r2SCAN+rVV10 run on Dy9S8F11 (Imm2), (141) surface finished: surface energy = 1.0 J/m2
DFT-r2SCAN run on Ga2Pt3 (R-3m, no. 166) finished: formation energy = -0.6 eV/atom
DFT-r2SCAN run on Cd6Nd2Se9 (P-31m, no. 162) finished: volume = 30 Å³/atom
DFT-HSE06 run on TaBi7O16 (P-1, no. 2) finished: theoretical band gap = 2.5 eV
r2SCAN+rVV10 run on rock-salt BiLu finished: magnetic moment = 0.0 μB/atom
an independent-particle absorption spectrum (r2SCAN, shifted to HSE06's gap) run on NbLiO2 (P6_3/mmc, no. 194) finished: theoretical height of the onset of absorption above the band gap = 0.00 eV, birefringence at 589 nm = 1.356, refractive index at 589 nm = 3.13
r2SCAN+rVV10 run on Rb3KTe4 (Pbam) finished: bulk modulus = 17 GPa
DFT-HSE06 run on Ga2HgSiP4 (Pmn2_1, no. 31), temperature: 300, grain: 50 finished: lattice thermal conductivity in its best direction at 300 K by the Boltzmann equation in HSE06 = 13.54 W/(m K), mean lattice thermal conductivity with one isotope of each element at 300 K by the Boltzmann equation in HSE06 = 12.20 W/(m K), share of the heat-carrying phonons' scattering that is by four-phonon collisions at 300 K by the Boltzmann equation in HSE06 = 10.4 %, free path beyond which half of the heat is carried at 300 K by the Boltzmann equation in HSE06 = 553.7 nm, lattice thermal conductivity along a at 300 K by the Boltzmann equation in HSE06 = 13.54 W/(m K), lattice thermal conductivity along b at 300 K by the Boltzmann equation in HSE06 = 10.17 W/(m K)
derived from Eliashberg theory (on r2SCAN's linear response, with PBEsol's spin-orbit correction) run on ZrHfSb (Pnma, no. 62) finished: depairing current density without defects = 3 MA/cm²
DFT-r2SCAN run on Zr3YN4 (Pm-3m, no. 221) finished: shear modulus = 161 GPa, Young's modulus = 395 GPa
DFT-r2SCAN run on Sn3Sb2Te2 (R-3m) finished: density = 6.67 g/cm³, energy above competing phases = 87 meV/atom, states at Fermi level = 0.44 per eV per atom
r2SCAN+rVV10 run on ScSbTe (P4/nmm, no. 129), (001) slab finished: work function = 5.6 eV
r2SCAN+rVV10 run on W2Re4B3 (Ima2), (100) surface finished: surface energy = 3.3 J/m2
r2SCAN+U run on TiTaVO6 (I41md) (remark: the magnetic order is undecided) finished: magnetic moment = 0.2 μB/atom
r2SCAN+rVV10 run on SnGeSb2Te2 (P3m1, no. 156) finished: density = 6.34 g/cm³, cohesive energy = 3.11 eV/atom, states at Fermi level = 0.016 per eV per atom
Eliashberg theory (on r2SCAN's linear response, with PBEsol's spin-orbit correction) run on Pt2Li5Ge4 (P-3m1, no. 164), spin-orbit: if heavy finished: superconducting temperature by isotropic Eliashberg theory = 1.2 K, superconducting temperature by anisotropic Eliashberg theory in r2SCAN, with any correction for spin-orbit coupling = 1.4 K, electron-phonon coupling λ = 0.57, logarithmic mean energy of the phonons that couple in r2SCAN, with any correction for spin-orbit coupling = 9.9 meV, Sommerfeld coefficient γ in r2SCAN, with any correction for spin-orbit coupling = 8.53 mJ/(mol K²), London penetration depth without defects in r2SCAN, with any correction for spin-orbit coupling = 53 nm
DFT-r2SCAN run on BaNi2P4 (Immm) finished: magnetic moment = 0.0 μB/atom
DFT-r2SCAN run on Ti4VN3 (C2/m) finished: density = 5.22 g/cm³, cohesive energy = 6.19 eV/atom, states at Fermi level = 0.414 per eV per atom
DFT-r2SCAN run on NbTiCd2O6 (R-3, no. 148) finished: shear modulus = 31 GPa, Young's modulus = 86 GPa
r2SCAN+U with independent particles and r2SCAN+U's gap, at long wavelengths run on Fe5O6 (P2_1, no. 4), gap: own, wavelength: 589, thickness: 30 finished: long-wave refractive index by independent particles = 2.54, long-wave birefringence by independent particles = 0.318
r2SCAN with independent particles and HSE06's gap, at 589 nm run on LuNaO2 (R-3m, no. 166), gap: HSE06, wavelength: 589, thickness: 500 finished: refractive index at 589 nm, if that lies below the direct gap = 1.86, birefringence at 589 nm, if that lies below the direct gap = 0.095
Meep, on r2SCAN run on MgYGe (P-62m, no. 189) finished: wire-grid extinction ratio at 365 nm = 33.2 dB, wire-grid transmittance at 365 nm = 66 %
DFT-r2SCAN run on AlCu4S5 (I-4, no. 82), (120) slab finished: work function = 5.9 eV
DFT-r2SCAN run on Ce2BaO2Te2 (I4/mmm, no. 139) (remark: the magnetic order is undecided) finished: magnetic moment = 0.3 μB/atom
r2SCAN+rVV10 run on KB3Se5 (P2_1, no. 4) finished: volume = 24 Å³/atom
r2SCAN+rVV10 run on In2MgSe2S2 (P2/m, no. 10) finished: magnetic moment = 0.0 μB/atom
G0W0@HSE06 with spin-orbit coupling run on HgTe (P4_2/mnm, no. 136), start: HSE06 finished: margin of the class by G0W0 = 0.03 eV, inversion energy by G0W0 (negative if inverted) = -0.21 eV
DFT-r2SCAN run on Ti2CsSbO6 (P-1, no. 2), (001) slab finished: ionization potential = 4.4 eV
r2SCAN+rVV10 run on BeAl2Se4 (Pmn21) finished: formation energy = -1.0 eV/atom
DFT-r2SCAN run on Zr2BS (R-3m) finished: density = 5.68 g/cm³, energy above competing phases = 23 meV/atom, cohesive energy = 6.49 eV/atom, states at Fermi level = 0.31 per eV per atom
r2SCAN+rVV10 run on Nb3Bi2Te5 (R3m, no. 160) finished: lattice thermal conductivity along a at 300 K by the Boltzmann equation in r2SCAN = 6.61 W/(m K), lattice thermal conductivity along b at 300 K by the Boltzmann equation in r2SCAN = 6.61 W/(m K), lattice thermal conductivity along c at 300 K by the Boltzmann equation in r2SCAN = 6.75 W/(m K), free path beyond which half of the heat is carried at 300 K by the Boltzmann equation in r2SCAN = 137.8 nm, mean lattice thermal conductivity with one isotope of each element at 300 K by the Boltzmann equation in r2SCAN = 6.72 W/(m K), share of the heat-carrying phonons' scattering that is by four-phonon collisions at 300 K by the Boltzmann equation in r2SCAN = 1.4 %
G0W0@r2SCAN run on YBiSe2 (R-3m) finished: lifetime of electrons at 2 eV by G0W0 = 7.7 fs, inelastic mean free path of electrons at 2 eV by G0W0 = 3.6 nm, inelastic mean free path of electrons at 5 eV by G0W0 = 1.6 nm, lifetime of holes at 2 eV by G0W0 = 13.4 fs, inelastic mean free path of holes at 2 eV by G0W0 = 4.3 nm